{"formula": "CeRuPO", "sg": "No. 129", "xc": "DFT (r2SCAN)", "field gradient Vzz (Ru) [×10²¹ V/m²]": 5.85, "field gradient's asymmetry (Ru)": 0.00, "quadrupole coupling size (Ru) [MHz]": 65.1, "highest NQR line (Ru) [MHz]": 19.5, "field gradient Vzz (P) [×10²¹ V/m²]": -2.14, "field gradient's asymmetry (P)": 0.00}
{"formula": "dinitrogen tetroxide (N2O4)", "sg": "No. 14", "xc": "r2SCAN+rVV10", "field gradient Vzz (N) [×10²¹ V/m²]": -3.12, "field gradient's asymmetry (N)": 0.26, "quadrupole coupling size (N) [MHz]": 1.54, "highest NQR line (N) [MHz]": 1.26}